First-principles data

According to TASK, O on C's site with added H near the interface of nitrided SiO2 on the polar faces of 4H-SiC (0.9 Å into the 4H-SiC from interface 1, the Si face, (0001), of 4H-SiC against nitrided SiO2) (remark: one site in one model; shallow levels aren't counted) has a trap charge state in equilibrium with E_F at E_v of 4H-SiC of 3 e and a stable charge state at the CBM of 4H-SiC of -1 e.